Computed values

According to HISS, an O vacancy with added F near the interface of orthorhombic Hf0.5Zr0.5O2(100) on amorphous SiO2 (1.9 Å into the amorphous SiO2 from interface 1) (remark: one site in one model; the same calculation in HSE06 missed its lab check) has a (+1/-1) charge transition level above the VBM of orthorhombic Hf0.5Zr0.5O2 of 4.02 eV.